Calculated properties

According to r²SCAN+rVV10, the point defect Zn_Si (site 2 of 2) in two-layer pseudowollastonite (CaSiO3) (sublattice concentration 1/6) (remark: doubtful: it includes the strain energy of another functional's geometry) has a substitution energy of 9.0 eV.

According to r²SCAN+D4, the (100) facet of tetragonal BaGaAlTe4 (P4/nbm) (8.4-Å-thick slab) (remark: doubtful: it includes the strain energy of another functional's geometry) has a surface energy of 0.3 J m-2.

At the HSE06 level, the point defect As_Sb in rhombohedral KBi2SbO6 (R3) (sublattice concentration 1/4) (remark: doubtful: the cells may differ in a second way, such as a distortion that only some of them made, so their differences needn't come from the stated change) shows a lattice constant a of 5.944 Å, a cell parameter along the c axis of 15.81 Å and a per-atom volume change ΔV/V0 of 2.054 %.

At the PET-OMAD-S (machine-learned potential) level, rhombohedral LaIr2PdAl4 (R-3m) (remark: without LO-TO splitting) shows a highest Γ-point phonon frequency of 335 1/cm.

According to r²SCAN, the point defect Si_O (next to 2 Mo and 1 Ni) in wolframite-type NiMoO4 (sublattice concentration 1/32) (remark: not the ground state) has a lattice constant a of 4.598 Å, a unit-cell parameter b of 5.688 Å, a cell parameter along the c axis of 4.937 Å and a per-atom volume change ΔV/V0 of 2.592 %.

According to r²SCAN, the point defect Hf_Nb in cubic Nb3Sn (sublattice concentration 1/24) has a near-Fermi-level density of states (DOS, window half-width ≈ 0.4 eV) of 1.091 states/eV per atom.

At the r²SCAN level, a neutral Rh vacancy (next to 2 Ir and 10 Rh) in IrRh7 (Fm-3m) (32-atom cell) shows a near-Fermi-level density of states (DOS, window half-width ≈ 0.4 eV) of 1.298 states/eV per atom.

According to MACE-MPA-0 (machine-learned potential), trigonal NaRhS2 (P-3m1) has a single-crystal elastic constant C44 of 11.05 GPa, a ν_VRH of 0.284, an isotropic aggregate VP of 4.237 km s⁻¹, an isotropic aggregate VS of 2.326 km s⁻¹ and a Debye temperature from elastic wave velocities of 291.3 K.

At the PET-OMAD-S (machine-learned potential) level, Pt substituting for Ag in Ag3AsO4 (P-43n) (1 in 12) shows a substitution energy of 1.1 eV.

At the HISS level, the (100) surface of HfGeO4 (P-421m) (9.2 Å film) shows a calculated bandgap of 5.9 eV.

At the r²SCAN level, hexagonal ZrMo2N3 (P63/mcm) shows a lattice constant a of 5.070 Å and a cell parameter along the c axis of 5.764 Å.

According to r²SCAN, the point defect Mo_Nb (q = 0) in tetragonal Nb2WMo (P4/mmm) (simulation box of 32 atoms) has a mean outward NN displacement Δr around the defect of -0.025 Å and a largest displacement of a host atom of 0.025 Å.